a two-atom system of uncharged Na and La in free space (state: lowest found, ratio: interaction energy / unscreened nuclear repulsion energy) was studied in scalar-relativistic r²SCAN (remark: not checked against measurements; r2SCAN's free La atom has a configuration that isn't the lowest in CCSD(T)), where its ratio of the interatomic potential to the unscreened nuclear Coulomb repulsion at 2.6 Å equals 3.78e-05 and its ratio of the interatomic potential to the unscreened nuclear Coulomb repulsion at 2.8 Å equals -5.9e-05.
Within scalar-relativistic r²SCAN, a two-atom system of uncharged Li and Al in free space (state: lowest found, ratio: interaction energy / unscreened nuclear repulsion energy) (remark: not checked against measurements) is found to have a ratio of the interatomic potential to the unscreened nuclear Coulomb repulsion at 2 Å of 3.99e-05 and a ratio of the interatomic potential to the unscreened nuclear Coulomb repulsion at 2.2 Å of -0.00236.
Within scalar-relativistic r²SCAN, a two-atom system of uncharged Cu and Kr in free space (state: lowest found, ratio: interaction energy / unscreened nuclear repulsion energy) (remark: not checked against measurements) is found to have a ratio of the interatomic potential to the unscreened nuclear Coulomb repulsion at 0.6 Å of 0.0374, a ratio of the interatomic potential to the unscreened nuclear Coulomb repulsion at 0.7 Å of 0.0252, a ratio of the interatomic potential to the unscreened nuclear Coulomb repulsion at 0.8 Å of 0.0162, a ratio of the interatomic potential to the unscreened nuclear Coulomb repulsion at 0.9 Å of 0.0107, a ratio of the interatomic potential to the unscreened nuclear Coulomb repulsion at 1 Å of 0.00727 and a ratio of the interatomic potential to the unscreened nuclear Coulomb repulsion at 1.1 Å of 0.00503.
a two-atom system of uncharged B and Os in free space (state: lowest found, ratio: interaction energy / unscreened nuclear repulsion energy) was studied in scalar-relativistic r²SCAN (remark: not checked against measurements), where its ratio of the interatomic potential to the unscreened nuclear Coulomb repulsion at 0.5 Å equals 0.0538 and its ratio of the interatomic potential to the unscreened nuclear Coulomb repulsion at 0.6 Å equals 0.0360.
Within scalar-relativistic r²SCAN, a two-atom system of uncharged As and Tl in free space (state: lowest found, ratio: interaction energy / unscreened nuclear repulsion energy) (remark: not checked against measurements; lacks spin-orbit coupling, which matters here) is found to have a ratio of the interatomic potential to the unscreened nuclear Coulomb repulsion at 1.8 Å of 0.000231, a ratio of the interatomic potential to the unscreened nuclear Coulomb repulsion at 2 Å of 6.14e-05, a ratio of the interatomic potential to the unscreened nuclear Coulomb repulsion at 2.2 Å of -4e-05 and a ratio of the interatomic potential to the unscreened nuclear Coulomb repulsion at 2.4 Å of -8.79e-05.
Within scalar-relativistic r²SCAN, a two-atom system of uncharged Sb and Ba in free space (state: lowest found, ratio: interaction energy / unscreened nuclear repulsion energy) (remark: not checked against measurements) is found to have a ratio of the interatomic potential to the unscreened nuclear Coulomb repulsion at 2.4 Å of -1.53e-05 and a ratio of the interatomic potential to the unscreened nuclear Coulomb repulsion at 2.6 Å of -8.77e-05.
a two-atom system of uncharged Se and Sr in free space (state: lowest found, ratio: interaction energy / unscreened nuclear repulsion energy) was studied in scalar-relativistic r²SCAN (remark: not checked against measurements), where its ratio of the interatomic potential to the unscreened nuclear Coulomb repulsion at 1.3 Å equals 0.00360, its ratio of the interatomic potential to the unscreened nuclear Coulomb repulsion at 1.4 Å equals 0.00265, its ratio of the interatomic potential to the unscreened nuclear Coulomb repulsion at 1.5 Å equals 0.00191, its ratio of the interatomic potential to the unscreened nuclear Coulomb repulsion at 1.6 Å equals 0.00135, its ratio of the interatomic potential to the unscreened nuclear Coulomb repulsion at 1.8 Å equals 0.000539 and its ratio of the interatomic potential to the unscreened nuclear Coulomb repulsion at 2 Å equals 1.76e-05.
a two-atom system of uncharged Ne and Y in free space (state: lowest found, ratio: interaction energy / unscreened nuclear repulsion energy) was studied in scalar-relativistic r²SCAN (remark: not checked against measurements), where its ratio of the interatomic potential to the unscreened nuclear Coulomb repulsion at 0.2 Å equals 0.267, its ratio of the interatomic potential to the unscreened nuclear Coulomb repulsion at 0.25 Å equals 0.209, its ratio of the interatomic potential to the unscreened nuclear Coulomb repulsion at 0.3 Å equals 0.164, its ratio of the interatomic potential to the unscreened nuclear Coulomb repulsion at 0.35 Å equals 0.131, its ratio of the interatomic potential to the unscreened nuclear Coulomb repulsion at 0.4 Å equals 0.106 and its ratio of the interatomic potential to the unscreened nuclear Coulomb repulsion at 0.45 Å equals 0.0872.
Within scalar-relativistic r²SCAN, an isolated pair of neutral Mo and Xe atoms (lowest electronic state found, the interaction energy over the bare nuclei's repulsion) (remark: not checked against measurements) is found to have a ratio of the interatomic potential to the unscreened nuclear Coulomb repulsion at 0.8 Å of 0.0159, a ratio of the interatomic potential to the unscreened nuclear Coulomb repulsion at 0.9 Å of 0.0115, a ratio of the interatomic potential to the unscreened nuclear Coulomb repulsion at 1 Å of 0.00849, a ratio of the interatomic potential to the unscreened nuclear Coulomb repulsion at 1.1 Å of 0.00630, a ratio of the interatomic potential to the unscreened nuclear Coulomb repulsion at 1.2 Å of 0.00466 and a ratio of the interatomic potential to the unscreened nuclear Coulomb repulsion at 1.3 Å of 0.00349.
a two-atom system of uncharged K and Rb in free space (state: lowest found, ratio: interaction energy / unscreened nuclear repulsion energy) was studied in scalar-relativistic r²SCAN (remark: not checked against measurements), where its ratio of the interatomic potential to the unscreened nuclear Coulomb repulsion at 3.25 Å equals -7.82e-06 and its ratio of the interatomic potential to the unscreened nuclear Coulomb repulsion at 3.5 Å equals -6.6e-05.
a two-atom system of uncharged Si and Re in free space (state: lowest found, ratio: interaction energy / unscreened nuclear repulsion energy) was studied in scalar-relativistic r²SCAN (remark: not checked against measurements; lacks spin-orbit coupling, which matters here), where its ratio of the interatomic potential to the unscreened nuclear Coulomb repulsion at 0.9 Å equals 0.0111, its ratio of the interatomic potential to the unscreened nuclear Coulomb repulsion at 1 Å equals 0.00770, its ratio of the interatomic potential to the unscreened nuclear Coulomb repulsion at 1.1 Å equals 0.00534, its ratio of the interatomic potential to the unscreened nuclear Coulomb repulsion at 1.2 Å equals 0.00371, its ratio of the interatomic potential to the unscreened nuclear Coulomb repulsion at 1.3 Å equals 0.00253 and its ratio of the interatomic potential to the unscreened nuclear Coulomb repulsion at 1.4 Å equals 0.00166.
Within scalar-relativistic r²SCAN, a single gas-phase pair of neutral Mg atoms (state: lowest found, ratio: interaction energy / unscreened nuclear repulsion energy) (remark: not checked against measurements) is found to have a ratio of the interatomic potential to the unscreened nuclear Coulomb repulsion at 2.4 Å of 0.00115, a ratio of the interatomic potential to the unscreened nuclear Coulomb repulsion at 2.6 Å of 0.000578, a ratio of the interatomic potential to the unscreened nuclear Coulomb repulsion at 2.8 Å of 0.000207, a ratio of the interatomic potential to the unscreened nuclear Coulomb repulsion at 3 Å of -1.76e-05 and a ratio of the interatomic potential to the unscreened nuclear Coulomb repulsion at 3.25 Å of -0.000161.
Within scalar-relativistic r²SCAN, an isolated pair of neutral Ni and Kr atoms (lowest electronic state found, the interaction energy over the bare nuclei's repulsion) (remark: not checked against measurements) is found to have a ratio of the interatomic potential to the unscreened nuclear Coulomb repulsion at 0.6 Å of 0.0373, a ratio of the interatomic potential to the unscreened nuclear Coulomb repulsion at 0.7 Å of 0.0255, a ratio of the interatomic potential to the unscreened nuclear Coulomb repulsion at 0.8 Å of 0.0165, a ratio of the interatomic potential to the unscreened nuclear Coulomb repulsion at 0.9 Å of 0.0107, a ratio of the interatomic potential to the unscreened nuclear Coulomb repulsion at 1 Å of 0.00718 and a ratio of the interatomic potential to the unscreened nuclear Coulomb repulsion at 1.1 Å of 0.00489.
a two-atom system of uncharged Li and Na in free space (state: lowest found, ratio: interaction energy / unscreened nuclear repulsion energy) was studied in scalar-relativistic r²SCAN (remark: not checked against measurements), where its ratio of the interatomic potential to the unscreened nuclear Coulomb repulsion at 0.05 Å equals 0.727, its ratio of the interatomic potential to the unscreened nuclear Coulomb repulsion at 0.07 Å equals 0.655, its ratio of the interatomic potential to the unscreened nuclear Coulomb repulsion at 0.1 Å equals 0.565, its ratio of the interatomic potential to the unscreened nuclear Coulomb repulsion at 0.125 Å equals 0.500, its ratio of the interatomic potential to the unscreened nuclear Coulomb repulsion at 0.15 Å equals 0.443 and its ratio of the interatomic potential to the unscreened nuclear Coulomb repulsion at 0.2 Å equals 0.349.
a two-atom system of uncharged F and Sr in free space (state: lowest found, ratio: interaction energy / unscreened nuclear repulsion energy) was studied in scalar-relativistic r²SCAN (remark: not checked against measurements), where its ratio of the interatomic potential to the unscreened nuclear Coulomb repulsion at 1.6 Å equals -0.000809 and its ratio of the interatomic potential to the unscreened nuclear Coulomb repulsion at 1.8 Å equals -0.00186.
a two-atom system of uncharged N and In in free space (state: lowest found, ratio: interaction energy / unscreened nuclear repulsion energy) was studied in scalar-relativistic r²SCAN (remark: not checked against measurements), where its ratio of the interatomic potential to the unscreened nuclear Coulomb repulsion at 0.45 Å equals 0.0880, its ratio of the interatomic potential to the unscreened nuclear Coulomb repulsion at 0.5 Å equals 0.0724, its ratio of the interatomic potential to the unscreened nuclear Coulomb repulsion at 0.6 Å equals 0.0482, its ratio of the interatomic potential to the unscreened nuclear Coulomb repulsion at 0.7 Å equals 0.0323, its ratio of the interatomic potential to the unscreened nuclear Coulomb repulsion at 0.8 Å equals 0.0221 and its ratio of the interatomic potential to the unscreened nuclear Coulomb repulsion at 0.9 Å equals 0.0153.
a two-atom system of uncharged H and Mg in free space (state: lowest found, ratio: interaction energy / unscreened nuclear repulsion energy) was studied in scalar-relativistic r²SCAN (remark: not checked against measurements), where its ratio of the interatomic potential to the unscreened nuclear Coulomb repulsion at 0.6 Å equals 0.101, its ratio of the interatomic potential to the unscreened nuclear Coulomb repulsion at 0.7 Å equals 0.0791, its ratio of the interatomic potential to the unscreened nuclear Coulomb repulsion at 0.8 Å equals 0.0595, its ratio of the interatomic potential to the unscreened nuclear Coulomb repulsion at 0.9 Å equals 0.0422, its ratio of the interatomic potential to the unscreened nuclear Coulomb repulsion at 1 Å equals 0.0275 and its ratio of the interatomic potential to the unscreened nuclear Coulomb repulsion at 1.1 Å equals 0.0153.
an isolated pair of neutral Ba and Re atoms (lowest electronic state found, the interaction energy over the bare nuclei's repulsion) was studied in scalar-relativistic r²SCAN (remark: not checked against measurements; lacks spin-orbit coupling, which matters here), where its ratio of the interatomic potential to the unscreened nuclear Coulomb repulsion at 1.2 Å equals 0.00259, its ratio of the interatomic potential to the unscreened nuclear Coulomb repulsion at 1.3 Å equals 0.00180, its ratio of the interatomic potential to the unscreened nuclear Coulomb repulsion at 1.4 Å equals 0.00124, its ratio of the interatomic potential to the unscreened nuclear Coulomb repulsion at 1.5 Å equals 0.000827, its ratio of the interatomic potential to the unscreened nuclear Coulomb repulsion at 1.6 Å equals 0.000537 and its ratio of the interatomic potential to the unscreened nuclear Coulomb repulsion at 1.8 Å equals 0.000197.
Within scalar-relativistic r²SCAN, an isolated pair of neutral Zn and W atoms (lowest electronic state found, the interaction energy over the bare nuclei's repulsion) (remark: not checked against measurements; lacks spin-orbit coupling, which matters here) is found to have a ratio of the interatomic potential to the unscreened nuclear Coulomb repulsion at 1 Å of 0.00503, a ratio of the interatomic potential to the unscreened nuclear Coulomb repulsion at 1.1 Å of 0.00348, a ratio of the interatomic potential to the unscreened nuclear Coulomb repulsion at 1.2 Å of 0.00242, a ratio of the interatomic potential to the unscreened nuclear Coulomb repulsion at 1.3 Å of 0.00170, a ratio of the interatomic potential to the unscreened nuclear Coulomb repulsion at 1.4 Å of 0.00120 and a ratio of the interatomic potential to the unscreened nuclear Coulomb repulsion at 1.5 Å of 0.000848.
a two-atom system of uncharged F and Ti in free space (state: lowest found, ratio: interaction energy / unscreened nuclear repulsion energy) was studied in scalar-relativistic r²SCAN (remark: not checked against measurements), where its ratio of the interatomic potential to the unscreened nuclear Coulomb repulsion at 0.125 Å equals 0.433, its ratio of the interatomic potential to the unscreened nuclear Coulomb repulsion at 0.15 Å equals 0.380, its ratio of the interatomic potential to the unscreened nuclear Coulomb repulsion at 0.2 Å equals 0.292, its ratio of the interatomic potential to the unscreened nuclear Coulomb repulsion at 0.25 Å equals 0.227, its ratio of the interatomic potential to the unscreened nuclear Coulomb repulsion at 0.3 Å equals 0.181 and its ratio of the interatomic potential to the unscreened nuclear Coulomb repulsion at 0.35 Å equals 0.148.
Within scalar-relativistic r²SCAN, an isolated pair of neutral O and La atoms (lowest electronic state found, the interaction energy over the bare nuclei's repulsion) (remark: not checked against measurements) is found to have a ratio of the interatomic potential to the unscreened nuclear Coulomb repulsion at 0.2 Å of 0.247, a ratio of the interatomic potential to the unscreened nuclear Coulomb repulsion at 0.25 Å of 0.190, a ratio of the interatomic potential to the unscreened nuclear Coulomb repulsion at 0.3 Å of 0.150, a ratio of the interatomic potential to the unscreened nuclear Coulomb repulsion at 0.4 Å of 0.0992, a ratio of the interatomic potential to the unscreened nuclear Coulomb repulsion at 0.45 Å of 0.0804 and a ratio of the interatomic potential to the unscreened nuclear Coulomb repulsion at 0.5 Å of 0.0655.
an isolated pair of neutral Au and Tl atoms (lowest electronic state found, the interaction energy over the bare nuclei's repulsion) was studied in scalar-relativistic r²SCAN (remark: not checked against measurements; lacks spin-orbit coupling, which matters here), where its ratio of the interatomic potential to the unscreened nuclear Coulomb repulsion at 1.2 Å equals 0.00213, its ratio of the interatomic potential to the unscreened nuclear Coulomb repulsion at 1.3 Å equals 0.00151, its ratio of the interatomic potential to the unscreened nuclear Coulomb repulsion at 1.4 Å equals 0.00107, its ratio of the interatomic potential to the unscreened nuclear Coulomb repulsion at 1.5 Å equals 0.000738, its ratio of the interatomic potential to the unscreened nuclear Coulomb repulsion at 1.6 Å equals 0.000496 and its ratio of the interatomic potential to the unscreened nuclear Coulomb repulsion at 1.8 Å equals 0.000192.
a two-atom system of uncharged S and Au in free space (state: lowest found, ratio: interaction energy / unscreened nuclear repulsion energy) was studied in scalar-relativistic r²SCAN (remark: not checked against measurements), where its ratio of the interatomic potential to the unscreened nuclear Coulomb repulsion at 1.3 Å equals 0.00222, its ratio of the interatomic potential to the unscreened nuclear Coulomb repulsion at 1.4 Å equals 0.00141, its ratio of the interatomic potential to the unscreened nuclear Coulomb repulsion at 1.5 Å equals 0.000824, its ratio of the interatomic potential to the unscreened nuclear Coulomb repulsion at 1.6 Å equals 0.000407, its ratio of the interatomic potential to the unscreened nuclear Coulomb repulsion at 1.8 Å equals -8.28e-05 and its ratio of the interatomic potential to the unscreened nuclear Coulomb repulsion at 2 Å equals -0.000293.
Within scalar-relativistic r²SCAN, a two-atom system of uncharged Li and Hg in free space (state: lowest found, ratio: interaction energy / unscreened nuclear repulsion energy) (remark: not checked against measurements) is found to have a ratio of the interatomic potential to the unscreened nuclear Coulomb repulsion at 1.5 Å of 0.00262, a ratio of the interatomic potential to the unscreened nuclear Coulomb repulsion at 1.6 Å of 0.00197, a ratio of the interatomic potential to the unscreened nuclear Coulomb repulsion at 1.8 Å of 0.00110, a ratio of the interatomic potential to the unscreened nuclear Coulomb repulsion at 2 Å of 0.000522, a ratio of the interatomic potential to the unscreened nuclear Coulomb repulsion at 2.2 Å of 0.000176 and a ratio of the interatomic potential to the unscreened nuclear Coulomb repulsion at 2.4 Å of -2.25e-05.